(011) twin boundary containing interstitial N atoms in TiSi2 (Strukturbericht C54), 0.88 solute atoms per nm², with a the shortest axis and c the longest by r2SCAN -> minimum N–Si separation 1.72 Å, minimum N–Ti separation 1.91 Å, QTAIM (Bader) atomic charge of the N solute -2.19 e, grain boundary expansion relative to the clean boundary, measured along the boundary normal 0.05 Å
Pd2Si (space group P-62m), interstitial N, most stable site, N next to 2 Si by r2SCAN -> d_min(N-Si) 1.77 Å, d(N–nearest ideal Si site) 1.75 Å
NiSi (space group Pnma, #62), N interstitial migration, at the highest-energy saddle point for 3D diffusion, N coordinated by 2 Si and 2 Ni by r2SCAN -> d_min(N-Si) 1.66 Å, d_min(N-Ni) 2.02 Å, d(N–nearest ideal Si site) 1.32 Å, N hop length 1.89 Å